Simulation summary

We ran GGA-PBEsol on a neutral Al antisite on the In site ($\mathrm{Al_{In}}$) in ordered In$_{0.25}$Ga$_{0.5}$Al$_{0.25}$Sb in Pmm2 (-2.25% biaxial strain in the (100) plane ({100} in the parent tetragonal cell), 32-atom supercell) and found that its calculated widest gap near the Fermi level is 0.220 eV and its calculated gap between filled and empty levels is 0.220 eV. We ran GGA-PBEsol on Zr$_3$Si$_3$N$_8$ in R3 and found that its calculated widest gap near the Fermi level is 2.428 eV and its calculated gap between filled and empty levels is 2.428 eV. When Sb at the Si position ($\mathrm{Sb_{Si}}$) (site 2 of 2) in HfSiC$_2$ in P3m1 (site fraction 1/8) is calculated with HSE06, the calculated widest gap near the Fermi level is 1.286 eV, the calculated gap between filled and empty levels is 0.000 eV, the net spin moment of the cell is 1 μB and the largest spin moment on one atom is 0.107 μB. In the lab, SrCu2O2 (I41/amd) shows a band gap of 3.2 eV (p-type). When N at the O position ($\mathrm{N_{O}}$) in SrCu$_2$O$_2$ in I4$_1$/amd (N doping level: 12.5%) is calculated with PBEsol0 (remark: doubtful), the calculated widest gap near the Fermi level is 1.811 eV.